{"compound": "a-InGaZnO (In:Ga:Zn = 1:3:6)", "system": "O atom (bonded to 1 In, 1 Ga and 1 Zn; 3.53 Å from the defect) at an O vacancy holding one H (charge +1; as H on metal; the missing O was bonded to 3 In and 1 Zn; nearest metals In at 2.2 Å, In at 2.5 Å, Zn at 2.5 Å, In at 2.5 Å and In at 3.0 Å)", "method": "HSE06 on r2SCAN geometries", "remark": "such values missed their lab check; a learned potential made the glass", "¹⁷O quadrupolar coupling constant C_Q [MHz]": 5.12}
{"compound": "amorphous Ga-Zn oxide (Ga:Zn = 5:1)", "system": "O atom (bonded to 3 Ga; 3.28 Å from the defect) at an O vacancy (charge +2; the missing O was bonded to 3 Ga; nearest metals Ga at 2.0 Å, Ga at 2.2 Å, Ga at 2.2 Å, Ga at 3.1 Å and Ga at 3.6 Å)", "method": "LAK on r2SCAN geometries", "remark": "such values missed their lab check; a learned potential made the glass; the sign means little, as η is near 1", "¹⁷O quadrupolar coupling constant C_Q [MHz]": 3.96}
{"compound": "a-InGaZnO (In:Ga:Zn = 1:2:1)", "system": "O atom (bonded to 2 In and 1 Ga; 2.58 Å from the defect) at interstitial H (charge -1; as H on metal; nearest metals Ga at 1.6 Å, Ga at 1.8 Å, Ga at 2.8 Å, In at 3.0 Å and Ga at 3.2 Å)", "method": "HSE06 on r2SCAN geometries", "remark": "such values missed their lab check; a learned potential made the glass; usually not the lowest form at this charge", "¹⁷O quadrupolar coupling constant C_Q [MHz]": 5.05}
{"compound": "gallium zinc oxide (amorphous, 1 Ga per 5 Zn)", "system": "O atom (bonded to 2 Ga and 1 Zn; 3.03 Å from the defect) at an O vacancy holding two H (charge +2; as one H on metal and a hydroxyl; the missing O was bonded to 1 Ga and 3 Zn; nearest metals Ga at 1.8 Å, Zn at 1.9 Å, Zn at 2.5 Å, Ga at 3.2 Å and Zn at 3.2 Å)", "method": "HSE06 on r2SCAN geometries", "remark": "such values missed their lab check; a learned potential made the glass", "¹⁷O quadrupolar coupling constant C_Q [MHz]": 4.60}
{"compound": "amorphous In-Ga-Zn oxide (In:Ga:Zn = 3:1:1)", "system": "O atom (bonded to 3 In and 1 Ga; 3.40 Å from the defect) at interstitial H (charge -1; as a hydroxyl; nearest metals Ga at 2.5 Å, In at 2.7 Å, Ga at 2.7 Å, In at 2.9 Å and Ga at 3.1 Å)", "method": "HSE06 on r2SCAN geometries", "remark": "such values missed their lab check; a learned potential made the glass; it may ionize in a larger cell; metals trap two of the electrons, and in HSE06 such forms are almost never as stable as charge +1; includes a lasting rearrangement of the glass", "¹⁷O quadrupolar coupling constant C_Q [MHz]": 2.24}
{"compound": "amorphous In-Ga oxide (In:Ga = 1:5)", "system": "O atom (bonded to 1 In and 2 Ga; 3.18 Å from the defect) at an O vacancy (charge 0; the missing O was bonded to 1 In and 2 Ga; nearest metals Ga at 1.4 Å, In at 2.0 Å, Ga at 2.7 Å, Ga at 2.9 Å and Ga at 3.3 Å)", "method": "HSE06 on r2SCAN geometries", "remark": "such values missed their lab check; a learned potential made the glass", "¹⁷O quadrupolar coupling constant C_Q [MHz]": 6.24}
{"compound": "amorphous InGaZnO4", "system": "O atom (bonded to 1 In, 1 Ga and 1 Zn; 3.34 Å from the defect) at an O vacancy holding one H (charge -1; as H on metal; the missing O was bonded to 1 In, 1 Ga and 1 Zn; nearest metals Ga at 1.7 Å, Zn at 1.7 Å, In at 2.4 Å, Ga at 2.6 Å and In at 2.9 Å)", "method": "HSE06 on r2SCAN geometries", "remark": "such values missed their lab check; a learned potential made the glass; it may ionize in a larger cell; metals trap two of the electrons, and in HSE06 such forms are almost never as stable as charge +1; the sign means little, as η is near 1", "¹⁷O quadrupolar coupling constant C_Q [MHz]": 3.01}
{"compound": "gallium zinc oxide (amorphous, 1 Ga per 1 Zn)", "system": "O atom (bonded to 3 Ga at 1.89 Å), non-defective cell, melt-quench realization 5", "method": "r2SCAN with semicore states", "remark": "such values missed their lab check; a learned potential made the glass", "¹⁷O quadrupolar coupling constant C_Q [MHz]": 4.74}
{"compound": "indium zinc oxide (amorphous, 1 In per 2 Zn)", "system": "O atom (bonded to 1 In and 3 Zn; 3.52 Å from the defect) at interstitial H (charge +1; as a hydroxyl; nearest metals Zn at 2.4 Å, Zn at 2.4 Å, Zn at 2.5 Å, Zn at 2.6 Å and In at 2.6 Å)", "method": "LAK on r2SCAN geometries", "remark": "such values missed their lab check; a learned potential made the glass; the sign means little, as η is near 1", "¹⁷O quadrupolar coupling constant C_Q [MHz]": -1.72}
{"compound": "amorphous Ga-Zn oxide (Ga:Zn = 1:2)", "system": "O atom (bonded to 4 Zn; 3.25 Å from the defect) at an O vacancy (charge 0; the missing O was bonded to 4 Zn; nearest metals Zn at 1.7 Å, Zn at 1.8 Å, Zn at 2.0 Å, Zn at 3.1 Å and Zn at 3.3 Å)", "method": "HSE06 on r2SCAN geometries", "remark": "such values missed their lab check; a learned potential made the glass", "¹⁷O quadrupolar coupling constant C_Q [MHz]": -1.56}
{"compound": "indium zinc oxide (amorphous, 5 In per 1 Zn)", "system": "O atom (bonded to 2 In and 2 Zn at 2.08 to 2.36 Å), non-defective cell, melt-quench realization 3", "method": "r2SCAN with semicore states", "remark": "such values missed their lab check; a learned potential made the glass", "¹⁷O quadrupolar coupling constant C_Q [MHz]": -2.87}
{"compound": "amorphous In-Ga-Zn oxide (In:Ga:Zn = 3:2:1)", "system": "O atom (bonded to 3 In and 1 Zn; 3.93 Å from the defect) at an O vacancy with one H 2.3 Å away (charge -1; as H on metal; the missing O was bonded to 2 In and 2 Ga; the metals nearest to the vacant site are In at 1.8 Å, Ga at 2.2 Å, In at 2.4 Å, Ga at 2.4 Å and In at 2.8 Å)", "method": "HSE06 on r2SCAN geometries", "remark": "such values missed their lab check; a learned potential made the glass; metals trap two of the electrons, and in HSE06 such forms are almost never as stable as charge +1", "¹⁷O quadrupolar coupling constant C_Q [MHz]": 1.58}
{"compound": "amorphous In-Ga-Zn oxide (In:Ga:Zn = 1:1:4)", "system": "O atom (bonded to 1 In and 2 Zn; 3.25 Å from the defect) at an O vacancy holding one H (charge +1; as H on metal; the missing O was bonded to 1 In and 2 Zn; nearest metals Zn at 1.7 Å, Zn at 1.7 Å, Zn at 2.8 Å, In at 3.0 Å and In at 3.3 Å)", "method": "HSE06 on r2SCAN geometries", "remark": "such values missed their lab check; a learned potential made the glass; includes a lasting rearrangement of the glass", "¹⁷O quadrupolar coupling constant C_Q [MHz]": 5.04}
{"compound": "a-InGaZnO (In:Ga:Zn = 1:4:1)", "system": "O atom (bonded to 3 Ga; 1.77 Å from the defect) at an O vacancy (charge +2; the missing O was bonded to 3 Ga; nearest metals Ga at 2.4 Å, Ga at 2.8 Å, Ga at 2.9 Å, Ga at 3.2 Å and Ga at 3.3 Å)", "method": "LAK on r2SCAN geometries", "remark": "such values missed their lab check; a learned potential made the glass; includes a lasting rearrangement of the glass", "¹⁷O quadrupolar coupling constant C_Q [MHz]": 3.75}
{"compound": "a-InGaZnO (In:Ga:Zn = 2:3:1)", "system": "O atom (bonded to 1 In and 2 Ga; 3.67 Å from the defect) at an O vacancy (charge 0; the missing O was bonded to 2 In and 2 Ga; nearest metals In at 1.9 Å, Ga at 1.9 Å, Ga at 2.4 Å, In at 2.4 Å and In at 3.6 Å)", "method": "HSE06 on r2SCAN geometries", "remark": "such values missed their lab check; a learned potential made the glass", "¹⁷O quadrupolar coupling constant C_Q [MHz]": 5.84}
{"compound": "a-InGaZnO (In:Ga:Zn = 3:1:2)", "system": "O atom (bonded to 4 In; 3.10 Å from the defect) at an O vacancy with one H 3.3 Å away (charge -1; as H on metal; the missing O was bonded to 3 In and 1 Zn; the metals nearest to the vacant site are In at 1.7 Å, In at 2.1 Å, In at 2.5 Å, In at 2.7 Å and Zn at 3.7 Å)", "method": "LAK on r2SCAN geometries", "remark": "such values missed their lab check; a learned potential made the glass; it may ionize in a larger cell; metals trap two of the electrons, and in HSE06 such forms are almost never as stable as charge +1", "¹⁷O quadrupolar coupling constant C_Q [MHz]": -1.43}
{"compound": "indium gallium oxide (amorphous, 2 In per 1 Ga)", "system": "O atom (bonded to 2 In and 1 Ga; 2.47 Å from the defect) at an O vacancy with one H 4.4 Å away (charge +1; as H on metal; the missing O was bonded to 1 In and 2 Ga; the metals nearest to the vacant site are Ga at 2.1 Å, Ga at 2.5 Å, In at 2.7 Å, In at 3.1 Å and Ga at 3.2 Å)", "method": "LAK on r2SCAN geometries", "remark": "such values missed their lab check; a learned potential made the glass", "¹⁷O quadrupolar coupling constant C_Q [MHz]": 4.33}
{"compound": "amorphous-phase Ga2O3", "system": "O atom (bonded to 3 Ga; 3.12 Å from the defect) at interstitial H (charge -1; as H on metal; nearest metals Ga at 1.5 Å, Ga at 2.4 Å, Ga at 3.1 Å, Ga at 3.2 Å and Ga at 3.3 Å)", "method": "LAK on r2SCAN geometries", "remark": "such values missed their lab check; a learned potential made the glass; usually not the lowest form at this charge", "¹⁷O quadrupolar coupling constant C_Q [MHz]": 4.95}
{"compound": "a-InGaZnO (In:Ga:Zn = 10:1:1)", "system": "O atom (bonded to 3 In and 1 Zn; 2.82 Å from the defect) at an O vacancy (charge 0; the missing O was bonded to 3 In and 1 Ga; nearest metals Ga at 1.5 Å, In at 2.2 Å, In at 2.2 Å, In at 2.8 Å and In at 3.6 Å)", "method": "HSE06 on r2SCAN geometries", "remark": "such values missed their lab check; a learned potential made the glass; the structure isn't a minimum in HSE06; includes a lasting rearrangement of the glass", "¹⁷O quadrupolar coupling constant C_Q [MHz]": -1.29}
{"compound": "gallium zinc oxide (amorphous, 2 Ga per 1 Zn)", "system": "O atom (bonded to 2 Ga and 1 Zn; 3.68 Å from the defect) at an O vacancy (charge +2; the missing O was bonded to 2 Ga and 1 Zn; nearest metals Ga at 1.9 Å, Ga at 2.2 Å, Zn at 2.5 Å, Ga at 3.4 Å and Ga at 3.5 Å)", "method": "LAK on r2SCAN geometries", "remark": "such values missed their lab check; a learned potential made the glass", "¹⁷O quadrupolar coupling constant C_Q [MHz]": 4.32}
{"compound": "a-InGaZnO (In:Ga:Zn = 1:1:2)", "system": "O atom (neighbours Zn at 1.96 Å (which has 4 O), Ga at 2.03 Å (5 O), In at 2.11 Å (6 O), In at 2.29 Å (5 O); 2.42 Å from the defect) at interstitial H (charge -1; as H on metal; nearest metals Ga at 1.7 Å, Zn at 2.2 Å, In at 2.2 Å, Zn at 2.8 Å and In at 3.1 Å)", "method": "LAK on r2SCAN geometries", "remark": "such values missed their lab check; a learned potential made the glass; usually not the lowest form at this charge; the sign means little, as η is near 1", "¹⁷O quadrupolar coupling constant C_Q [MHz]": 1.28, "asymmetry ηQ of the quadrupole coupling tensor": 0.78}
{"compound": "indium gallium oxide (amorphous, 1 In per 2 Ga)", "system": "O atom (bonded to 2 In and 1 Ga at 1.79 to 2.11 Å), non-defective cell, melt-quench realization 5", "method": "LAK on r2SCAN geometries", "remark": "such values missed their lab check; a learned potential made the glass", "¹⁷O quadrupolar coupling constant C_Q [MHz]": 3.40}
{"compound": "a-InGaZnO (In:Ga:Zn = 2:1:2)", "system": "O atom (bonded to 3 In and 1 Zn; 3.46 Å from the defect) at interstitial H (charge -1; as a hydroxyl; nearest metals Zn at 2.4 Å, Zn at 2.5 Å, In at 2.7 Å, In at 2.9 Å and In at 3.0 Å)", "method": "r²SCAN", "remark": "such values missed their lab check; a learned potential made the glass; it may ionize in a larger cell; metals trap two of the electrons, and in HSE06 such forms are almost never as stable as charge +1; includes a lasting rearrangement of the glass; the sign means little, as η is near 1", "¹⁷O quadrupolar coupling constant C_Q [MHz]": -2.72, "asymmetry ηQ of the quadrupole coupling tensor": 0.96}
{"compound": "indium gallium oxide (amorphous, 3 In per 1 Ga)", "system": "O atom (bonded to 3 In; to 4 In without the defect; 2.73 Å from the defect) at an O vacancy with one H 3.2 Å away (charge -1; as H on metal; the missing O was bonded to 4 In; the metals nearest to the vacant site are In at 1.8 Å, In at 1.8 Å, In at 2.4 Å, In at 3.8 Å and In at 3.8 Å)", "method": "LAK on r2SCAN geometries", "remark": "such values missed their lab check; a learned potential made the glass; metals trap two of the electrons, and in HSE06 such forms are almost never as stable as charge +1", "¹⁷O quadrupolar coupling constant C_Q [MHz]": 4.60}